Task: estimate the DD-PBE0 on HSE06 geometries result for the C–C complex (CN–CN) in cubic BN (charge -1, spin 1/2, about C2v symmetry, nucleus: B with 1 C at 1.56 Å and 3 N at 1.57 to 1.58 Å, 1.56 Å from the atom with the most spin, mean of 4 alike).
Answer: isotropic ¹¹B hyperfine coupling constant -9.66 MHz, dipolar hyperfine coupling T of ¹¹B (A∥ = a<sub>iso</sub> + 2T) 1.08 MHz, nuclear quadrupole coupling constant of ¹¹B -1.67 MHz and spin density integrated over the atom's Voronoi cell -0.003 electrons